{"formula": "monoclinic Mo2STe3", "sg": "C2/m", "case": "two-dimensional structure, 3 layers thick", "xc": "LDA", "computed band gap [eV]": 0.54}
{"formula": "tetragonal SrYSb", "sg": "I4/mmm", "case": "P dopant on a Sb site (P_Sb), 25% P doping", "xc": "r2SCAN", "cell length a [angstrom]": 4.763, "cell length c [angstrom]": 17.02, "⟨dNN⟩ (dopant site, 9-fold coordination) [angstrom]": 3.284, "per-atom volume change ΔV/V0 [%]": -4.205}
{"formula": "HfZrMo", "case": "(100) film, about 8 Å thick, with Nb for the outermost Zr", "xc": "HSE06", "computed band gap [eV]": 0.00}
{"formula": "In3Ga2N5", "sg": "Imm2", "case": "neutral N vacancy (site 1 of 3), 30-atom cell, from the pure elements", "xc": "r2SCAN+D4", "formation energy [eV]": 2.57}
{"formula": "monoclinic Pd3SeSTe4", "sg": "Cm", "case": "Bi dopant on a Te site (Bi_Te) (site 1 of 4), 1-in-12 replacement", "xc": "LAK", "electronic density of states near the Fermi level (within about 0.4 eV) [states/eV per atom]": 0.422}
{"formula": "rutile VO2", "xc": "LDA", "electronic density of states near the Fermi level (within about 0.4 eV) [states/eV per atom]": 0.597, "spin polarization near EF [%]": 62.24, "maximum site-projected spin moment [μ_B]": 0.965}
{"formula": "BiBO3", "sg": "P21/c", "case": "P substituting for O (site 1 of 3), 1 in 24", "xc": "PBEsol+D3(BJ)", "remark": "doubtful: it includes the strain energy of another functional's geometry", "substitutional energy [eV]": 6.47}
{"formula": "cubic Zr4Co7Ge6", "sg": "Im-3m", "case": "Mn dopant on a Zr site (Mn_Zr), 12.5% Mn doping", "xc": "PBEsol+DMFT", "largest lasting magnetic moment of any d shell in the paramagnetic regime [μ_B]": 3.552, "instantaneous d-shell moment (maximum over sites) [μ_B]": 3.702}
{"formula": "tetragonal Ir4RhAl5", "sg": "P4/mmm", "case": "(110) facet, 4.2 Å slab", "xc": "HSE06", "electronic density of states near the Fermi level (within about 0.2 eV) [states/eV per atom]": 0.393}
{"formula": "orthorhombic Mg3V2O8", "sg": "Cmce", "xc": "HSE06", "computed largest energy gap near the Fermi level [eV]": 5.055, "computed occupied-unoccupied gap [eV]": 5.055, "observed": "optical gap 3.85 eV (fundamental absorption boundary, optical absorption)"}
{"formula": "monoclinic PtPd3Sb", "sg": "C2/m", "case": "In dopant on a Pd site (In_Pd) (next to 6 Pd, 1 Pt and 5 Sb), 1-in-18 replacement", "xc": "BEEF-vdW", "remark": "doubtful: it includes the strain energy of another functional's geometry", "substitutional energy [eV]": 0.14}
{"formula": "1T-PtSe2", "case": "Al dopant on a Pt site (Al_Pt), 1-in-9 replacement", "xc": "HSE06", "electronic density of states near the Fermi level (within about 0.4 eV) [states/eV per atom]": 0.124}
{"formula": "tetragonal In4GaAs5", "sg": "I-4m2", "xc": "HSE06", "V/N [Å³/atom]": 27.3}
{"formula": "triclinic Ca2Mg3ZnIn", "sg": "P-1", "xc": "r2SCAN", "V/N [Å³/atom]": 25.7}
{"formula": "rhombohedral SrNiAl2", "sg": "R3m", "xc": "PET-OMat-S (machine-learned potential)", "V/N [Å³/atom]": 22.3}
{"formula": "tetragonal LaRhSi3", "sg": "I4mm", "case": "Ga dopant on a Si site (Ga_Si) (5-fold site), 16.7% Ga doping", "xc": "rev-vdW-DF2", "electronic density of states near the Fermi level (within about 0.4 eV) [states/eV per atom]": 0.324}
{"formula": "Bi2Pd", "sg": "Fm-3m", "case": "(110) surface, 14.3 Å film", "xc": "MGGAC", "work function Φ [eV]": 4.40}
{"formula": "m-HfO2", "case": "Rh dopant on a Hf site (Rh_Hf), 1-in-8 replacement", "xc": "r2SCAN", "remark": "doubtful: two programs disagree under PBEsol", "substitutional energy [eV]": 10.06}
{"formula": "rhombohedral BaNi2Ge", "sg": "R-3m", "case": "(11-20) facet, 4.1 Å slab", "xc": "vdW-DF", "remark": "doubtful: it includes the strain energy of another functional's geometry", "surface energy γ [J m-2]": 0.94}
{"formula": "tetragonal CaPt4Ge2", "sg": "P42/mnm", "case": "(001) facet, 9.8 Å slab", "xc": "r2SCAN+SOC", "remark": "doubtful", "electronic density of states near the Fermi level (within about 0.2 eV) [states/eV per atom]": 0.410}
{"formula": "cubic ZrIrCo4", "sg": "F-43m", "case": "neutral Co antisite on the Ir site (Co_Ir), vs. pure elements, 24 atoms/cell", "xc": "HSE06", "remark": "doubtful: it includes the strain energy of another functional's geometry", "formation energy [eV]": 0.02}
{"formula": "hexagonal Au2Ag7", "sg": "P-62m", "case": "(10-10) facet, 6.9 Å slab", "xc": "HSE06", "remark": "doubtful: it includes the strain energy of another functional's geometry", "surface energy γ [J m-2]": 0.78}
{"formula": "Mo2GaC MAX phase", "case": "Ag dopant on a Mo site (Ag_Mo), 6.25% Ag doping", "xc": "LDA", "electronic density of states near the Fermi level (within about 0.4 eV) [states/eV per atom]": 0.559}
{"formula": "monoclinic Zr2TiSnS8", "sg": "P2/m", "case": "As dopant on a S site (As_S) (site 2 of 4), 1-in-16 replacement", "xc": "r2SCAN+D3(BJ)-ATM+SOC", "remark": "doubtful: it includes the strain energy of another functional's geometry", "substitutional energy [eV]": 2.95}
{"formula": "hexagonal Co2Al5", "sg": "P63/mmc", "case": "Pd dopant on an Al site (Pd_Al) (next to 6 Al and 6 Co), 1-in-20 replacement", "xc": "PBEsol", "substitutional energy [eV]": 0.18}
{"formula": "cubic CaYAgIn", "sg": "F-43m", "xc": "r2SCAN-L", "electronic density of states near the Fermi level (within about 0.4 eV) [states/eV per atom]": 0.524}
{"formula": "Fe2Ga2S5", "sg": "P63/mmc", "case": "sheet, 1 layer", "xc": "r2SCAN+rVV10", "remark": "not the ground state; doubtful: the cells may differ in a second way, such as a distortion that only some of them made, so their differences needn't come from the stated change", "electronic density of states near the Fermi level (within about 0.2 eV) [states/eV per atom]": 0.496}
{"formula": "rhombohedral La2IrAg", "sg": "R-3m", "xc": "PBEsol", "remark": "without LO-TO splitting", "maximum zone-center phonon frequency (no LO-TO splitting) [1/cm]": 138}
{"formula": "hexagonal W2Fe3P", "sg": "P63/mmc", "case": "(10-10) facet, 8.2 Å slab", "xc": "r2SCAN", "surface energy γ [J m-2]": 2.89}
{"formula": "Cd2SnS2Se", "sg": "P3m1", "xc": "PET-OMat-S (machine-learned potential)", "remark": "without LO-TO splitting", "maximum zone-center phonon frequency (no LO-TO splitting) [1/cm]": 232}
{"formula": "U2Ir2Sn", "sg": "P4/mbm", "xc": "PBEsol+SOC", "remark": "doubtful", "electronic density of states near the Fermi level (within about 0.4 eV) [states/eV per atom]": 1.835, "maximum site-projected spin moment [μ_B]": 0.635, "maximum on-site orbital magnetic moment (absolute value) [μ_B]": 1.057}
{"formula": "cubic MgHfNiZn", "sg": "F-43m", "case": "(110) facet, 8.9 Å slab", "xc": "HSE06", "computed band gap [eV]": 0.00}